DFT results

formula; system; functional; remark; result
bare Ta(110) surface; ordered monolayer of the carboxylic acid C12H24O3 (R-COOH → RCOO* + ½ H2, R = 11-hydroxyundecyl), 5.21 molecules per nm², 2 per cell; r²SCAN+rVV10 on rev-vdW-DF2 geometries; "this kind of calculation missed its lab check; such changes were mostly too negative; a carboxylate has bent over, and binds through its carbon too"; change in work function on coating -0.92 eV
bare (10-10)-oriented GaN surface; ordered monolayer of the phosphonic acid C4H11O3P (R-PO(OH)2 → RPO3H* + H*, R = butyl, H* on a surface anion), 3.04 molecules per nm², 1 per cell; optB88-vdW on rev-vdW-DF2 geometries; "this kind of calculation missed its lab check; such changes were mostly too negative; protons moved, so the layer isn't quite the equation's product"; change in work function on coating (the step in the vacuum level, with no band bending) 0.46 eV
bare Cu(110) surface; ordered monolayer of the thiol C10H5F17S (R-SH → RS* + ½ H2, R = 1H,1H,2H,2H-perfluorodecyl), 3.19 molecules per nm², 2 per cell; r²SCAN+rVV10 on rev-vdW-DF2 geometries; "this kind of calculation missed its lab check; without the metal adatoms that real thiolates bind; such changes were mostly too negative; a thicker slab binds a little more weakly"; change in work function on coating 0.73 eV
bare Rh(111); ordered monolayer of the phosphonic acid C12H11O3P (R-PO(OH)2 → RPO3H* + ½ H2, R = biphenyl-4-yl), 4.02 molecules per nm², 2 per cell; r²SCAN+rVV10 on rev-vdW-DF2 geometries; "this kind of calculation missed its lab check; such changes were mostly too negative"; change in work function on coating -1.63 eV
bare Pt(111); ordered monolayer of the amine C10H6F17N (R-NH2 → RNH2*, R = 1H,1H,2H,2H-perfluorodecyl), 3.75 molecules per nm², 1 per cell; BEEF-vdW on rev-vdW-DF2 geometries; "this kind of calculation missed its lab check; such changes were mostly too negative"; change in work function on coating -1.97 eV
bare WC(0001), ending in W; ordered monolayer of the carboxylic acid C19H38O2 (R-COOH → RCOO* + ½ H2, R = octadecyl), 5.47 molecules per nm², 2 per cell; rev-vdW-DF2; "this kind of calculation missed its lab check; such changes were mostly too negative; a carboxylate has bent over, and binds through its carbon too"; change in work function on coating -1.22 eV
bare (100)-oriented ZrN surface; ordered monolayer of the thiol C4H10S (R-SH → RS* + ½ H2, R = butyl), 4.77 molecules per nm², 1 per cell; BEEF-vdW on rev-vdW-DF2 geometries; "this kind of calculation missed its lab check; such changes were mostly too negative"; change in work function on coating 0.97 eV
bare Al(111) surface; ordered monolayer of the phosphonic acid C4H11O3P (R-PO(OH)2 → RPO3H* + ½ H2, R = butyl), 4.84 molecules per nm², 1 per cell; rev-vdW-DF2; "this kind of calculation missed its lab check; such changes were mostly too negative; a thicker slab binds a little more weakly"; change in work function on coating -2.14 eV